{"formula": "anatase TiO2 with 1 La for Ti and 1 F for O in 8 formula units", "case": "lowest arrangement found, stress-free, space group Cm, the ideal anatase cell's axes a ≤ b", "xc": "LDA", "remark": "the same calculation in r2SCAN+rVV10 missed its lab check; functionals give different space groups; the cell is polar, so this may be a frozen ferroelectric's response", "soft-mode share of the ionic permittivity along c": 0.16}
{"formula": "SrTiO3 in the perovskite structure with 1 vacant Ti site and 2 vacant O sites for every 8 formula units", "case": "lowest arrangement found, stress-free, space group P1, pseudocubic axes a ≤ b ≤ c", "xc": "r2SCAN+rVV10", "remark": "this method missed its lab check; the cell is polar, so this may be a frozen ferroelectric's response; omits the quantum motion that keeps real SrTiO3 non-polar", "soft-mode share of the ionic permittivity along c": 0.17}